Calculated properties

At the rev-vdW-DF2 level, the dissociation of adsorbed CHCHCHCHCCHC into adsorbed CCHCHCHCCHC and H on Ir(111) shows a TS C···H distance (bond cleavage) of 1.43 Å, an abs(ν_imag) at the TS, rigid slab of 723 1/cm, a net QTAIM charge on the adsorbate in the transition state of -0.80 e and a ZPE correction to Ea,fwd of -0.12 eV.
At the r²SCAN-D4//ωB97X-D3(BJ) level, the O-loss channel forming YF⁻ in DEA to gaseous YOF (remark: not checked against measurements) shows a thermochemical threshold Eth(0 K) of 6.00 eV.
At the harmonic transition-state theory on rev-vdW-DF2 level, the reaction Mo(PhEt)* → Mo* + PhEt* on Mo(111) (PhEt: ethylbenzene) (remark: this method missed its lab check on barriers; no saddle, as the path falls straight to the products) shows a log10 of the forward rate constant in s⁻¹ at 200 °C of 6.1, a log10 of the forward rate constant in s⁻¹ at 300 °C of 7.1, a log10 of the forward rate constant in s⁻¹ at 400 °C of 7.8 and a log10 of the reverse rate coefficient in s⁻¹ per surface site at 300 °C, for unit coverages of the reacting species of 11.2.
According to ωB97M-V//ωB97X-D3(BJ), dissociative electron ionisation of an isolated Mg(SiH3)Cl molecule into MgCl⁺, neutral SiH3 and 2 outgoing electrons (remark: not checked against measurements) has a thermochemical threshold Eth(0 K) of 10.25 eV.
According to HSE06 on r²SCAN geometries, a Ga atom (bonded to 4 O at 1.79 to 1.87 Å) in a-GaZnO (Ga:Zn = 5:1) (pristine, quenched model 2) (remark: such values missed their lab check; a learned potential made the glass) has a NQCC C_Q for Ga-71 of -18.9 MHz.
According to HSE06, Zr_Mo with an adjacent S vacancy in freestanding single-layer 2H-MoS2 (remark: not checked against measurements) has a binding energy of the complex for neutral defects (> 0 is attractive) of 0.45 eV.
At the transition-state theory on optB88-vdW//r²SCAN+rVV10 (no better than guessing on published processes) level, the initial uptake of W(CO)6 after the inhibitor (dimethylamino)trimethylsilane (100 Pa; a full layer wherever it stays) on clean TiN(100) vs. a-Al2O3 with 7.2 OH/nm² (at 10 Pa precursor) (remark: r2SCAN+rVV10 missed its lab check on sticking probabilities; first steps on ideal surfaces, not a film's selectivity; one patch of a glass that a learned potential made; the limits are for a further step that takes 1 s or no time; the slab has a lower form; this approach missed its lab check on selectivity) shows a lower bound on log₁₀(r_TiN(100)/r_Al2O3) at 150 °C of 28.5 and a log10 of the TiN(100)/Al2O3 uptake rate ratio, upper limit, at 150 °C of 31.0.
According to r²SCAN-D4/SMD//B3LYP-D4 with no outer waters and a literature proton hydration energy, the aqueous equilibrium C10H13N2O8³⁻ ⇌ C10H12N2O8⁴⁻ + H⁺ (ligand, in any protonation state: ethylenediaminetetraacetate) (remark: the same calculation in ωB97M-V/SMD missed its lab check; the method's mean absolute error on like measurements is 3.4 log units) has a negative base-10 logarithm of the acid dissociation constant at 25 °C of 17.6.
According to transition-state theory on r²SCAN+rVV10, the reaction Ta(NtBu)(NMe2)3 → Ta(NtBu)(NMe2)2* + NMe2* (Ta(NtBu)(NMe2)3 = (tert-butylimido)tris(dimethylamido)tantalum) at a full inhibitor layer of aniline (bound by aniline → C6H6N* + ½ H2; 2.0 per nm²) on clean W(110) (1.48 nm² periodic slab, gas held at 10 Pa) (remark: not checked against measurements; the product can fall back, so it assumes a further step that takes 1 s; with estimated vibrations) has a log₁₀ of the net reaction rate per surface site (s⁻¹) at 150 °C, side reactions ignored of -2.8, a log₁₀ of the net reaction rate per surface site (s⁻¹) at 250 °C, side reactions ignored of -5.9 and a log₁₀ of the net reaction rate per surface site (s⁻¹) at 350 °C, side reactions ignored of -8.0.
At the LAK ΔSCF on r²SCAN geometries level, a hydroxyl's O at interstitial H (charge +1) in a-In–Ga–Zn–O with cation ratio In:Ga:Zn = 1:1:4 (remark: a learned potential made the glass; without the cell's charged background, about 0.2 eV higher per unit of positive charge; some sites include a lasting rearrangement of the glass) shows an O 1s core-level shift (CLS) averaged over 15 sites and referenced to the mean O binding energy in the defect-free film of 1.59 eV, an O 1s core-level binding energy shift relative to the O average in the defect-free film (minimum over 15 sites) of 0.39 eV, an O 1s core-level binding energy shift relative to the O average in the defect-free film (maximum over 15 sites) of 2.21 eV, an average O 1s binding energy of the 3 sites bonded to 1 Ga and 2 Zn minus the average for O in the defect-free film of 1.83 eV, an average O 1s binding energy of the 4 sites bonded to 1 In and 2 Zn minus the average for O in the defect-free film of 1.77 eV and a mean O 1s binding energy of the 3 sites bound to 3 Zn minus that of all O atoms in the defect-free film of 1.38 eV.
At the HSE06 level, a H atom occupying an O lattice site in rutile stannic oxide (μi = μi(pure element) for every species) (remark: not checked against measurements) shows a defect formation energy at mid-gap of 2.51 eV, a most stable charge state with the Fermi level at midgap of 1 e and a formation energy (charge +1, Fermi level at VBM) of 1.08 eV.
According to r²SCAN on r²SCAN+rVV10 geometries, a C atom (in C4H9Cl2HfO; bonded to O and 3 C) of the adsorbed product of the step O-HfCl3* + tBuOH → O-HfCl2(OtBu)* + HCl (earlier: HfCl4 binds at O-H and loses Cl as HCl) on OH-terminated α-cristobalite SiO2(101) bearing 4.9 single Si–OH groups per square nanometer (adsorbed at a surface density of 0.61 × 10¹⁴ per cm²) (remark: the product may have lower forms) has a Bader atomic charge q(C) in the electronic ground state of 0.48 e, a q_Bader(C) with the core hole (hole charge included) of -0.58 e and a Bader electrons gained by the adsorbate upon core-hole creation (overestimates the charge transfer) of 0.10.